Simulation summary

Within r2SCAN meta-GGA, monoclinic Sr₂Zn₃In (#8) is found to have a mean atoms-in-molecules (AIM) basin volume for Sr of 20.6 Å^3, a mean atoms-in-molecules (AIM) basin volume for Zn of 25.8 Å^3 and a mean atoms-in-molecules (AIM) basin volume for In of 33.0 Å^3. Hf2TiNbC4 (P2/m) was studied in r2SCAN meta-GGA, where its mean atoms-in-molecules (AIM) basin volume for Hf equals 10.8 Å^3, its mean atoms-in-molecules (AIM) basin volume for Ti equals 8.2 Å^3, its mean atoms-in-molecules (AIM) basin volume for Nb equals 10.8 Å^3 and its mean atoms-in-molecules (AIM) basin volume for C equals 13.0 Å^3. monoclinic CaLa₅Te₆ (#12) was studied in r²SCAN+rVV10, where its mean atoms-in-molecules (AIM) basin volume for Ca equals 14.7 Å^3, its mean atoms-in-molecules (AIM) basin volume for La equals 24.9 Å^3 and its mean atoms-in-molecules (AIM) basin volume for Te equals 43.6 Å^3. hexagonal Y₃Ir₂PtSn₃ (#189) was studied in r2SCAN meta-GGA, where its mean atoms-in-molecules (AIM) basin volume for Y equals 14.8 Å^3, its mean atoms-in-molecules (AIM) basin volume for Ir equals 28.1 Å^3, its mean atoms-in-molecules (AIM) basin volume for Pt equals 24.4 Å^3 and its mean atoms-in-molecules (AIM) basin volume for Sn equals 22.0 Å^3. tetragonal Ca₂YSc (#99) was studied in r2SCAN meta-GGA, where its mean atoms-in-molecules (AIM) basin volume for Ca equals 23.4 Å^3, its mean atoms-in-molecules (AIM) basin volume for Y equals 44.5 Å^3 and its mean atoms-in-molecules (AIM) basin volume for Sc equals 45.2 Å^3. trigonal BaCd₂SbAs (#156) was studied in r²SCAN+rVV10, where its mean atoms-in-molecules (AIM) basin volume for Ba equals 28.1 Å^3, its mean atoms-in-molecules (AIM) basin volume for Cd equals 23.8 Å^3, its mean atoms-in-molecules (AIM) basin volume for Sb equals 39.2 Å^3 and its mean atoms-in-molecules (AIM) basin volume for As equals 33.5 Å^3. monoclinic Ca₂Ga₂Si (#12) was studied in r2SCAN meta-GGA, where its mean atoms-in-molecules (AIM) basin volume for Ca equals 15.1 Å^3, its mean atoms-in-molecules (AIM) basin volume for Ga equals 28.8 Å^3 and its mean atoms-in-molecules (AIM) basin volume for Si equals 28.2 Å^3. Within r2SCAN meta-GGA, rhombohedral Ba₁₂Au₆N (#148) is found to have a mean atoms-in-molecules (AIM) basin volume for Ba of 36.9 Å^3, a mean atoms-in-molecules (AIM) basin volume for Au of 52.6 Å^3 and a mean atoms-in-molecules (AIM) basin volume for N of 22.3 Å^3. C12H11ClN2O8 (C2/c) was studied in r²SCAN+rVV10, where its mean atoms-in-molecules (AIM) basin volume for C equals 9.3 Å^3, its mean atoms-in-molecules (AIM) basin volume for H equals 4.4 Å^3, its mean atoms-in-molecules (AIM) basin volume for O equals 17.1 Å^3, its mean atoms-in-molecules (AIM) basin volume for N equals 13.1 Å^3 and its mean atoms-in-molecules (AIM) basin volume for Cl equals 5.3 Å^3. orthorhombic MnFe₆Ge₆ (#71) was studied in r2SCAN meta-GGA, where its mean atoms-in-molecules (AIM) basin volume for Mn equals 12.4 Å^3, its mean atoms-in-molecules (AIM) basin volume for Fe equals 11.3 Å^3 and its mean atoms-in-molecules (AIM) basin volume for Ge equals 16.1 Å^3. Within r2SCAN meta-GGA, tetragonal HoFeSi (#129) is found to have a mean atoms-in-molecules (AIM) basin volume for Ho of 17.2 Å^3, a mean atoms-in-molecules (AIM) basin volume for Fe of 13.5 Å^3 and a mean atoms-in-molecules (AIM) basin volume for Si of 23.4 Å^3. Within r2SCAN meta-GGA, monoclinic Ag₄HgSi₂S₇ (#9) is found to have a mean atoms-in-molecules (AIM) basin volume for Ag of 21.3 Å^3, a mean atoms-in-molecules (AIM) basin volume for Hg of 24.4 Å^3, a mean atoms-in-molecules (AIM) basin volume for Si of 6.0 Å^3 and a mean atoms-in-molecules (AIM) basin volume for S of 26.2 Å^3.